Q: What does SevenNet-0 (machine-learned potential) give for Hg<sub>2</sub>SnPbAs<sub>4</sub> (space group I-42m, tetragonal)?
A: The B<sub>0</sub> is 41 GPa.

Task: estimate the MACE-MPA-0 (machine-learned potential) result for Pb<sub>2</sub>HgSn<sub>3</sub>Se<sub>6</sub> (space group C2/m, monoclinic).
Answer: B<sub>0</sub> 25 GPa